DFT results

r2SCAN meta-GGA predicts that gittinsite (CaZrSi2O7) has a C44 of 78.3 GPa, a C55 of 94.1 GPa, a C66 of 57.0 GPa, a C15 of -16.0 GPa, a C25 of 41.0 GPa and a C35 of 21.4 GPa. r²SCAN+U+rVV10 gives K2CoBr4 in P21/m a magnetic moment of 0.00 μB/atom. r2SCAN meta-GGA gives orthorhombic YbPtIn4 in Cmcm a Pt–In nearest-neighbor distance of 2.72 Å, a minimum In–In interatomic distance of 3.02 Å and an Yb–In nearest-neighbor distance of 3.19 Å. r2SCAN meta-GGA gives tetragonal Mg5Ag4 in I4/mmm a Mg–Ag nearest-neighbor distance of 2.82 Å.